DFT results

Task: estimate the r2SCAN result for MgGa2SiAs4 [I-42m].
Answer: net magnetic moment μ 0.00 μB per atom

Q: What does r2SCAN give for zinc-blende ZnSe [F-43m] (carriers: holes, per-atom: 0.1)?
A: The SC transition temperature (r2SCAN, hole-doped, 0.1 h⁺/atom) is 0.0 K, the anisotropic T$_c$ at a doping of 0.1 holes per atom (r2SCAN) is 0.0 K, the e-ph coupling parameter for 0.1 doped holes per atom using the r²SCAN functional is 0.22 and the r2SCAN logarithmically averaged phonon energy ħω_log at a doping of 0.1 holes per atom is 12.1 meV.

Q: What does strained cells' levels (r2SCAN, without spin-orbit coupling) give for ThCoSb [F$\bar{4}$3m, cubic] (temperature: 900, bands: hse06, carriers: holes, doping: 19)?
A: The deformation potential E$_{def}$ of the valence band is 1.6 eV.

Q: What does r2SCAN give for Zr$_2$S [P6$_3$/mmc, hexagonal]?
A: The mean atomic volume is 20.4 Å^3/atom.

Q: What does r2SCAN give for Ba$_3$SnO [P6$_3$/mmc, hexagonal]?
A: The bulk modulus is 35 GPa.

Task: estimate the r2SCAN result for Bi2OS2 [P4/nmm].
Answer: mean atomic volume 22.1 Å^3/atom

Q: What does r2SCAN give for a Pt$_2$AlSi$_3$(112) slab [P$\bar{4}$m2, tetragonal]?
A: The electron work function is 5.01 eV.

Task: estimate the linear response in r2SCAN result for TiMo$_2$C$_2$ [R$\bar{3}$m, rhombohedral] (spin-orbit: if heavy).
Answer: electron-phonon mass enhancement parameter λ 0.86

Q: What does r2SCAN give for AlCr(BO$_3$)$_2$ [C2/m, monoclinic]?
A: The net magnetic moment μ is 0.00 μB per atom.

Q: What does r2SCAN+rVV10 give for Ca$_3$PbTe$_4$ [Pm$\bar{3}$m, cubic]?
A: The bulk modulus is 42 GPa.

Task: estimate the r2SCAN+U result for MnPt3O4 [Pm-3n].
Answer: maximum local magnetic moment 4.52 μB, magnetization 0.00 T, unsigned degree of spin polarisation at E$_F$ 0.00 % and energy advantage of parallel spin alignment over the best alternative arrangement -12 meV per magnetic atom

Q: What does PBEsol give for Ac$_2$InGe$_2$ [P4/mbm, tetragonal]?
A: The formation energy from the elements is -0.70 eV/atom.